Simulation summary

At the r2SCAN ΔSCF on r2SCAN+rVV10 geometries level, a Ti atom (in Cl3Ti; bonded to 3 Cl, and to 2 O of the surface) of the adsorbed product of the step O-H* + TiCl4 → O-TiCl3* + HCl on hydroxylated wurtzite-phase ZnO(10-10) carrying 3.0 terminal and 3.0 bridging OH with 3.0 co-adsorbed H2O per nm² (0.75 nm⁻² coverage) (remark: not checked against measurements; the product may have lower forms; less sure for a transition metal in a compound) shows a Ti 2p3/2 initial-state shift vs. Ti bound to 4 Cl in TiCl4(g) of -2.03 eV.